Computed values

Y4CSeS2 (P2/m), substitutional phosphorus impurity at the selenium site, 25% P doping / r²SCAN+SOC / average DOS within approximately ±0.4 eV of the Fermi level: 0.266 states/eV per atom
Hf8Si (I4/mmm), V substituting for Hf (next to 10 Hf and 2 Si), 1 in 24 / r²SCAN / average DOS within approximately ±0.4 eV of the Fermi level: 0.962 states/eV per atom
Ba4Rh2Ag (I-42d) / AM05 / average DOS within approximately ±0.4 eV of the Fermi level: 0.474 states/eV per atom
SrLa3Pd4As4 (C2/m) / vdW-DF / average DOS within approximately ±0.4 eV of the Fermi level: 0.260 states/eV per atom
Pd7In (Fm-3m), substitutional silver impurity at the indium site, substituted fraction x = 1/4 / r²SCAN / average DOS within approximately ±0.4 eV of the Fermi level: 1.183 states/eV per atom
CaLa4Te5 (I4/m), neutral tellurium self-interstitial, supercell size: 30 atoms / HSE / average DOS within approximately ±0.4 eV of the Fermi level: 0.412 states/eV per atom
CaMg2Cu2 (C2/m), neutral boron interstitial, supercell size: 45 atoms / r²SCAN / average DOS within approximately ±0.4 eV of the Fermi level: 0.438 states/eV per atom
Hf2RhNiCu2Al2 (P-4m2), neutral hafnium-on-nickel antisite, supercell size: 32 atoms / DFT-LDA / average DOS within approximately ±0.4 eV of the Fermi level: 0.619 states/eV per atom
Ti5S4 (I4/m), substitutional chlorine impurity at the sulfur site, substituted fraction x = 1/12 / HSE12s / average DOS within approximately ±0.4 eV of the Fermi level: 0.508 states/eV per atom
LaZnAl (P4/nmm) / r²SCAN+SOC / average DOS within approximately ±0.4 eV of the Fermi level: 0.691 states/eV per atom
Ta2V3Ni (R-3m), neutral Ta vacancy, 24-atom cell / r²SCAN-L / average DOS within approximately ±0.4 eV of the Fermi level: 1.125 states/eV per atom
FeSn2 (I4/mcm), substitutional iridium impurity at the iron site, substituted fraction x = 1/8 / r²SCAN+rVV10 (remark: not the ground state) / average DOS within approximately ±0.4 eV of the Fermi level: 0.451 states/eV per atom / degree of spin polarisation around EF: -16.78 % / total magnetic moment per cell: 15.11 μB / largest single-site spin moment (m_max): 2.572 μB